* amorphous SiO2 with 4.1×10¹⁴ OH/cm², reaction Ru(acac)2(CO)2 → Ru(acac)2(CO)* + CO (Ru(acac)2(CO)2 = bis(acetylacetonato)dicarbonylruthenium), in-plane cell area 1.45 nm², pressure of the gas 10 Pa: transition-state theory on ωB97M-V//r2SCAN+rVV10 (remark: r2SCAN+rVV10 missed its lab check on sticking probabilities; one patch of a glass that a learned potential made; the slab has a lower form; with estimated vibrations) log10 of the rate constant of the reaction from the adsorbed state in s⁻¹ (250 °C) -3.7